First-principles data

Formula & Space group & Method & Result \\
\hline
cubic CaLaAuGe & F4̄3m & r2SCAN meta-GGA & occupation n_4s per Ge atom 1.5; normalized first moment of the occupied Ge 4s projected density of states about EF -8.13 eV; occupation n_4p per Ge atom 3.4; normalized first moment of the occupied Ge 4p projected density of states about EF -1.69 eV \\
monoclinic RbBaScSi₃O₉ & P2₁/c & r2SCAN shifted to the HSE06 gap & photon energy at which the direct absorption coefficient reaches 1 μm⁻¹ 6.98 eV; calculated onset–gap separation (E_onset − E_gap) 0.48 eV; photon energy at which the direct absorption coefficient reaches 10 μm⁻¹ 7.31 eV; α at 589 nm (direct transitions only) 0.00 per μm; ideal solar cell efficiency for a 0.5 μm thick absorber with direct absorption only 0.0 % \\
La4Co3Cu & Pmm2 & r2SCAN meta-GGA & free-carrier plasma frequency 2.27 eV; √⟨v_F²⟩ 2.23 ×10⁵ m/s; bulk resistivity × electron mean free path 23.9 ×10⁻¹⁶ Ω m²; min. plasma freq. 1.55 eV; max. plasma freq. 3.25 eV; figure of merit ρλ along the optimal transport axis 12.7 ×10⁻¹⁶ Ω m² \\
Cs2RbSiF7 & Cmmm & r2SCAN meta-GGA & cell volume per atom 18 A^3/atom \\
Ba3Ti20O40 & C2/m & r2SCAN+U & formation enthalpy -3.3 eV/atom \\
hexagonal LiCu₆Al & P6̄m2 & r2SCAN meta-GGA & shortest Cu–Cu bond length 2.53 Å; Cu–Al nearest-neighbor distance 2.55 Å; Li–Cu nearest-neighbor distance 2.55 Å \\
monoclinic Ca₃Rh₂Bi₄ & C2/m & r2SCAN+rVV10 & CIELAB lightness L* 74; color coordinate a* 0.00; color parameter b* 6; C* (CIELAB color) 6 \\
HfNb2Co9 & R-3m & r2SCAN meta-GGA & occupation n_5d per Hf atom 3.1; normalized first moment of the occupied Hf 5d projected density of states about EF -2.86 eV; occupation n_4d per Nb atom 4.4; normalized first moment of the occupied Nb 4d projected density of states about EF -2.44 eV; occupation n_3d per Co atom 7.7; normalized first moment of the occupied Co 3d projected density of states about EF -2.81 eV \\